First-principles data

Task: estimate the PET-OMAD-S (machine-learned potential) result for Cd2Rb2SSe2 (#12).
Answer: volume per atom 30.6 Å3/atom